Computed values

Task: estimate the r²SCAN result for a neutral Si vacancy (VSi) (site 1 of 3) in SnSi₂Ge₃ (Cm) (36-atom cell, from the pure elements) (remark: doubtful).
Answer: defect formation enthalpy ΔHf 2.1 eV

Q: What does GGA-PBE give for VNbC₂ (P6̄m2)?
A: The DOS within ~0.2 eV of EF is 0.724 states/eV per atom, the mean Fermi velocity ⟨vF⟩ is 3.096 10⁵ m/s, the spin polarization ratio near the Fermi energy is 3.52 % and the maximum atom-resolved spin moment is 0.654 μ_B.

Task: estimate the GGA-PBEsol result for SnSiS₂Se₂ (P1).
Answer: enthalpy of formation -0.4 eV atom⁻¹

Task: estimate the GGA-PBE result for In₃GaN₄ (C2/m) (remark: doubtful: it includes the strain energy of another functional's geometry).
Answer: enthalpy of formation 0.1 eV atom⁻¹

Task: estimate the GGA-PBEsol result for CsK3S6 (Cm).
Answer: mass density 2.656 g/cm^3, ⟨dNN⟩ 2.536 angstrom, lattice constant a 10.01 angstrom, b lattice parameter 7.365 angstrom, unit-cell parameter c 7.506 angstrom and lattice angle β of the conventional cell 91.31 degrees

Q: What does WC give for LiCuClBr(112̄0) (P3m1) (3.9 Å film)?
A: The electron affinity is 2.0 eV.

Task: estimate the rev-vdW-DF2 result for a sheet of Ge₂SSe (P2₁/m) (2 layers).
Answer: electron affinity 3.7 eV

Q: What does HSE give for substitutional Ti on the In site (TiIn) (site 1 of 2) in AgCuIn₂Te₄ (I4̄) (1 in 8)?
A: The net magnetic moment of the simulation cell (spin only) is 1 μ_B and the maximum atom-resolved spin moment is 0.950 μ_B.